Crystal & Symmetry & Case & Functional & Calculated min. direct gap [eV] \\
\hline
Ga3 In3 S1 Se5 & Cm, no. 8 & - & DFT-LDA & 0.526 \\
Cd1 Pb2 Se1 Te2 (11$\bar{2}$0) surface & P3m1, no. 156 & film thickness 10.9 Å & HISS & 1.700 \\
Cd2 Ge1 Se4 (101) surface & I$\bar{4}$2m, no. 121 & film thickness 15.7 Å & HISS & 2.919 \\
Ag2 F8 Sb1 (001) surface & C2/m, no. 12 & film thickness 8.8 Å & r²SCAN & 0.190 \\